Computed values

PbTe$_2$Zn in P$\bar{4}$m2, #115, on the lattice of HgZnTe2 by HSE06 → lowest q = 0 optical phonon frequency ν$_{opt}$ (minus sign if imaginary) -49.01 cm^-1
Ga$_2$Sc$_3$Zn in P4/mmm, #123 by LDA → density of states within about 0.2 eV of the Fermi energy 0.598 states/eV per atom
AsBaO$_3$ in Fm$\bar{3}$m, #225 by SCAN (remark: doubtful) → hole effective mass (harmonic mean over directions) 0.629 m₀
CGe$_3$Si$_2$ in Imm2, #44, at 10 GPa by SevenNet-0 (machine-learned potential) (remark: doubtful: it relaxed to a cell whose proportions differ from the given one's by over 8%) → volume per atom 16.3 A^3/atom
Ag$_2$Bi$_2$S$_3$Se in C2, #5, on the lattice of Ag2Tl2S3Se by r2SCAN (remark: without LO-TO splitting) → highest-frequency Γ mode without LO–TO splitting 311 cm^-1
trigonal ordered TiS<sub>0.5</sub>Se<sub>0.5</sub>Te in #156, -3.6% (0001) biaxial strain, out-of-plane dimension fixed by LDA → calculated bandgap energy 0.00 eV
Au$_8$Cu$_3$Mn in C2/m, #12 by HISS → volume per atom 16.1 A^3/atom
PbGeSi8 in R3m by PBEsol → bulk modulus K 79 GPa